Computed values

We ran BLYP on Na2In3Br2Cl3 (Cm) and found that its Na2In3Br5–Na2In3Cl5 mixing energy (C2/m endmembers as reference) is 3.240 meV atom⁻¹.